DFT results

[ωB97M-V//ωB97X-D3(BJ)] gaseous CuH(dmap), dmap: 1-dimethylamino-2-propoxide: ground-state multiplicity = 2